Simulation summary

Calculations on Zn6S5Se in P-4m2 with PBEsol yield a C<sub>33</sub> of 103.3 GPa, a C<sub>44</sub> of 46.39 GPa, a Poisson's ratio ν<sub>H</sub> in the Hill approximation of 0.308, a longitudinal sound speed in the polycrystalline material of 5.228 km s⁻¹, an isotropic aggregate V<sub>S</sub> of 2.752 km s⁻¹ and an elastic-constant Debye temperature T<sub>D</sub> of 339.2 K.